{"compound": "Cd(H2PO4)2·2H2O", "space_group": "P21/c", "method": "r2SCAN+rVV10", "root-mean-square displacement of cadmium atoms along a at 298 K [Å]": 0.114, "rms displacement of Cd along the b axis at 298 K [Å]": 0.096, "u_rms,∥c(Cd, 298 K) [Å]": 0.106, "root-mean-square displacement of hydrogen atoms along a at 298 K [Å]": 0.170, "rms displacement of H along the b axis at 298 K [Å]": 0.167, "u_rms,∥c(H, 298 K) [Å]": 0.161}
{"compound": "VZn₂BiO₆", "space_group": "P1̄, #2", "method": "r2SCAN", "root-mean-square displacement of vanadium atoms along a at 298 K [Å]": 0.078, "rms displacement of V along the b axis at 298 K [Å]": 0.074, "u_rms,∥c(V, 298 K) [Å]": 0.082, "root-mean-square displacement of oxygen atoms along a at 298 K [Å]": 0.103, "rms displacement of O along the b axis at 298 K [Å]": 0.098, "u_rms,∥c(O, 298 K) [Å]": 0.107}
{"compound": "Ba2P2O7", "space_group": "Pnma", "method": "r2SCAN", "root-mean-square displacement of oxygen atoms along a at 298 K [Å]": 0.111, "rms displacement of O along the b axis at 298 K [Å]": 0.116, "u_rms,∥c(O, 298 K) [Å]": 0.109}
{"compound": "FeTb₂C₄", "space_group": "Ibam, #72", "method": "r2SCAN", "root-mean-square displacement of terbium atoms along a at 298 K [Å]": 0.067, "rms displacement of Tb along the b axis at 298 K [Å]": 0.070, "u_rms,∥c(Tb, 298 K) [Å]": 0.062, "root-mean-square displacement of iron atoms along a at 298 K [Å]": 0.055, "rms displacement of Fe along the b axis at 298 K [Å]": 0.080, "u_rms,∥c(Fe, 298 K) [Å]": 0.060}